First-principles data

Al4As3P (space group P-43m) was studied in DFT-r2SCAN, where its ΔE_f equals -0.7 eV per atom. InGaNAs (space group P3m1) was studied in DFT (LDA) (remark: doubtful: it includes the strain energy of another functional's geometry), where its ΔE_f equals -0.1 eV per atom. Within DFT-PBE, Yb4SO3 (space group Pm-3m) (remark: doubtful) is found to have a ΔE_f of -2.5 eV per atom. Cd5Hg3SSeTe6 (space group P1) was studied in AM05 (remark: doubtful: it includes the strain energy of another functional's geometry), where its ΔE_f equals -0.3 eV per atom. Within MACE-MPA-0 (machine-learned potential), Nb2WMo3S6Se6 (space group P-62m) (remark: doubtful: it includes the strain energy of another functional's geometry) is found to have a ΔE_f of -0.8 eV per atom. Within SevenNet-0+D3(BJ) (machine-learned potential), Hf3TiS8 (space group P2/m) is found to have a ΔE_f of -1.6 eV per atom. Ga3AlAs4 (space group Pm) was studied in PET-OMAD-S (machine-learned potential), where its ΔE_f equals -0.3 eV per atom. Within PBE+D2, In4AsPSb2 (space group Pm) (remark: doubtful: it includes the strain energy of another functional's geometry) is found to have a ΔE_f of 0.1 eV per atom. Within DFT-PBEsol, BaGa4Se7 (BGSe) (space group Pc) is found to have a ΔE_f of -0.9 eV per atom. Within optB88-vdW, TiNb2Co4Al5 (space group Pm) (remark: doubtful: it includes the strain energy of another functional's geometry) is found to have a ΔE_f of -0.3 eV per atom. Within MACE-MPA-0 (machine-learned potential), ZrFe6Si5Ge (space group P-6m2) (remark: not the ground state) is found to have a ΔE_f of -0.4 eV per atom. PbGe3STe2Se (space group Pm) was studied in PET-OMat-S (machine-learned potential) (remark: doubtful: it includes the strain energy of another functional's geometry), where its ΔE_f equals -0.2 eV per atom.